{"formula": "Fr2Li2Hg2Te3Se", "sg": "C2", "xc": "hybrid DFT (HSE06)", "theoretical band gap [eV]": 1.39}
{"formula": "SrPtWO₆", "sg": "P312", "xc": "PET-OMat-S (machine-learned potential)", "remark": "without LO-TO splitting", "highest zone-center phonon [cm-1]": 735}
{"formula": "Ni₂Ag₃", "sg": "R3̄m", "xc": "DFT (LDA)", "remark": "doubtful", "largest spin moment on one atom [μB]": 0.212}
{"formula": "Fr₄Na₄Te₃Se", "sg": "I4mm", "case": "uniaxial strain ε = +2% along [110]", "xc": "DFT-PBEsol", "energy relative to the unstrained cell [meV/atom]": 1.107, "uniaxial stress, positive in tension [GPa]": 0.458}
{"formula": "CaIrSn", "sg": "P4/nmm", "case": "under 1.5 GPa", "xc": "PET-OMAD-S (machine-learned potential)", "volume [Å³/atom]": 21.9}
{"formula": "Mg4Sn3GeAs8", "sg": "P1", "xc": "DFT (LDA)", "hole mass (harmonic mean over directions) [m_e]": 0.141}
{"formula": "Sc2InAlN4", "sg": "R3m", "xc": "DFT (r2SCAN)", "lattice constant a [Å]": 3.140, "lattice constant c [Å]": 30.69, "density [g/cm³]": 5.471, "mean distance to the nearest neighbour [Å]": 2.193}
{"formula": "AcHgO₆I", "sg": "P312", "xc": "DFT (r2SCAN)", "electron effective mass [m_e]": 0.43}
{"formula": "ordered PdIn₀.₅Ga₀.₅", "sg": "Fm3̄m", "xc": "rev-vdW-DF2", "formation energy [eV/atom]": -0.46}
{"formula": "W₂VC₂Si", "sg": "Cm", "xc": "HSEsol+SOC", "theoretical band gap [eV]": 0.00}
{"formula": "ZrNbVN₃", "sg": "Cm", "xc": "DFT-PBEsol", "formation energy [eV/atom]": -1.31}
{"formula": "Hf4SnC2Se", "sg": "P-6m2", "xc": "DFT-PBEsol", "bulk modulus [GPa]": 157}